r2SCAN predicts that Ca2BeSi2O7 (P-42_1m) has a theoretical density of 3.12 g cm⁻³, a formation energy with respect to competing phases of -11 meV/atom and an E_coh of 6.34 eV atom⁻¹. As measured, Ca2BeSi2O7 (P-421m) has a density of 3.113 g/cm³ (gugiaite, X-ray density).
strained cells' stresses (r2SCAN+U) predicts that NaGaW2O8 (P2/c) has a longitudinal modulus M passed to AMSET of 173 GPa.
r2SCAN+D4 gives ZnAlF5·2H2O (Imma) a net spin moment of 0.00 μB per atom.
r2SCAN gives Gd2RhIr (331) (Fm-3m) a surface energy σ of 1.42 J/m².
r2SCAN gives La2NiGaSn5 (Amm2) a cell volume per atom of 25.9 Å³/atom.
r2SCAN predicts that ordered HgSe0.25S0.75 (R3m) has a bulk modulus of 56 GPa.
HSE06 gives Na2BaGeO4 (I-42m) a computed band-gap energy of 5.29 eV.
Meep, on r2SCAN predicts that La3HgO (Pm-3m) has a dense L/S contrast of the mask of 94.7 % and a mask-induced best-focus difference between two pitches of 13.7 nm.
PBEsol predicts that PtSn4 (Ccce) has a bulk modulus of 73 GPa.
r2SCAN, at 300 K with vibrations predicts that SrYScTe4 (P2/m) has a phonon-corrected volume V at 300 K from the r2SCAN meta-GGA of 35.39 Å³/atom.
r2SCAN+rVV10 gives tricalcium aluminate (Ca3Al2O6) (R-3) a modulus of rigidity (G) of 55 GPa and a Young's modulus of elasticity of 143 GPa. Experimentally, Ca3Al2O6 (Pa-3) has a Young's modulus of 145 GPa.
the Boltzmann equation for a metal (on r2SCAN's electron-phonon coupling, with PBEsol's spin-orbit correction) gives MnP-type WP (Pnma) an electronic mean free path ℓ at T = 300 K from r²SCAN, with any spin–orbit coupling correction included of 4.3 nm, an intrinsic (phonon-limited) resistivity ρe-ph at T = 300 K (r²SCAN plus SOC correction, if any) of 43.93 uOhm cm, a line resistivity at 8 nm linewidth and 300 K (square cross-section, r2SCAN with any spin-orbit coupling correction) of 45.9 uOhm cm, a τ_Drude(300 K) of 8.9 fs, a maximum-to-minimum directional resistivity ratio from r2SCAN with any spin-orbit coupling correction of 2.46 and a phonon-limited resistivity at 300 K along the most conductive direction (r2SCAN, with any spin-orbit correction) of 32.74 uOhm cm.